Simulation summary

compound & symmetry & system & functional & remark & result \\
\hline
Zr$_{4}$CrN$_{5}$ & R$\bar{3}$m & +2.4% [0001] uniaxial strain & PET-OMat-S (machine-learned potential) & - & E$_{strained}$ − E$_{unstrained}$ 5.295 meV/atom; uniaxial stress (tension positive) 6.351 GPa \\
Mg$_{2}$RuH$_{6}$ & Fm$\bar{3}$m & -1% [111] uniaxial strain & MACE-MPA-0 (machine-learned potential) & - & E$_{strained}$ − E$_{unstrained}$ 0.378 meV/atom; uniaxial stress (tension positive) -1.480 GPa \\
ZrVN$_{2}$ & P3m1 & ε$_{biax}$ = +2% in the (0001) plane, all other strains zero & MACE-MPA-0 (machine-learned potential) & - & E$_{strained}$ − E$_{unstrained}$ 12.83 meV/atom; ⟨σ$_{∥}$⟩ (tension positive) 9.443 GPa \\
Mn$_{2}$Ni$_{3}$ & R$\bar{3}$m & (10$\bar{1}$0)-plane biaxial strain: -2.4% & MEAM (force field) & - & E$_{strained}$ − E$_{unstrained}$ 11.64 meV/atom; ⟨σ$_{∥}$⟩ (tension positive) -6.976 GPa \\
hexagonal-diamond Ge & - & ε$_{biax}$ = +4.5% in the (11$\bar{2}$0) plane, all other strains zero & PET-OMAD-S (machine-learned potential) & - & E$_{strained}$ − E$_{unstrained}$ 39.27 meV/atom; ⟨σ$_{∥}$⟩ (tension positive) 5.592 GPa \\
CrAl$_{3}$ & I4/mmm & +2% axial strain along [001] at fixed cross-section & LDA & not the ground state & E$_{strained}$ − E$_{unstrained}$ 3.395 meV/atom; uniaxial stress (tension positive) 4.065 GPa \\
chalcopyrite AgInSe$_{2}$ & I$\bar{4}$2d & (110)-plane biaxial strain: -0.5% & PET-OMAD-S (machine-learned potential) & - & E$_{strained}$ − E$_{unstrained}$ 0.299 meV/atom; ⟨σ$_{∥}$⟩ (tension positive) -0.353 GPa \\
Zr$_{4}$Au$_{4}$AlGa$_{3}$ & P$\bar{4}$3m & +3% [001] uniaxial strain & LDA+SOC & - & E$_{strained}$ − E$_{unstrained}$ 6.170 meV/atom; uniaxial stress (tension positive) 3.322 GPa \\